First-principles data

| Formula | Symmetry | Case | Functional | Remark | Result |
|---|---|---|---|---|---|
| Nb12InSi4C6Bi | No. 174 | - | r2SCAN meta-GGA | - | density 7.63 g/cm³; energy above competing phases 142 meV/atom; cohesive energy 6.61 eV/atom; states at Fermi level 0.45 per eV per atom |
| HfZrPd2Au4 | P2/c | (010) surface | r2SCAN meta-GGA | on (010), nearest to Au | energy of H2's fragments side by side in r2SCAN -0.07 eV |